DFT results

r²SCAN+rVV10 run on NiAl(110) + 1.1 N/nm² (adsorbed on the bare surface), 0.92 nm² cell (remark: from a provisional projection) finished: mean ICOHP of the intact back bonds to Ni before the modification (surface Al bonded to 1 N of the added atoms) = -1.38 eV, mean ICOHP of the intact back bonds to Ni after the modification (surface Al bonded to 1 N of the added atoms) = -1.13 eV
ωB97M-V//ωB97X-D3(BJ) run on reaction TaCl(NH₂)(g) + e⁻ → Ta(NH₂)(g) + Cl⁻(g) (remark: not checked against measurements; a ground state's spin is unsure; spin-contaminated) finished: thermochemical threshold energy at 0 K = 1.43 eV
ωB97X-D3(BJ) run on gaseous TiHF2⁺, singlet, cation of: difluorohydridotitanium finished: Hirshfeld charge on the Ti atom = 1.22 e, Hirshfeld charge on the H atom = -0.01 e, Hirshfeld charge on each F atom = -0.10 e
r²SCAN+rVV10 run on bare W(110), reaction Hf(NMe2)4 → C8H23HfN4* + H* (by C-H scission; Hf(NMe2)4 = tetrakis(dimethylamido)hafnium) at a full inhibitor layer of trimethoxy(phenyl)silane (bound by SiPh(OMe)3 → SiC9H13O3* + ½ H2; 1.3 per nm²), 1.48 nm² cell finished: reacting C-H distance at the transition state = 1.52 Å, reacting H-W distance at the transition state = 1.84 Å, reacting C-W distance at the transition state = 2.31 Å